Compound & Space group & System & Theory & Remark & Surface energy per unit area [J/m^2] \\
\hline
TiNb5Mo6 & Immm & (001) surface, 13.5 Å film & HISS & doubtful: it includes the strain energy of another functional's geometry & 2.95 \\
Sc6Rh5Ge & Immm & (001) surface, 13.7 Å film & r2SCAN & - & 1.63 \\
GaAl$_{5}$ (11$\bar{2}$0) surface & #187 & 5.7 Å thick film & PBEsol & - & 0.97 \\
hexagonal CsVCl3 & P63/mmc & (11-20) surface, 10.8 Å film & PET-OMat-S+D3(BJ) (machine-learned potential) & not the ground state & 0.28 \\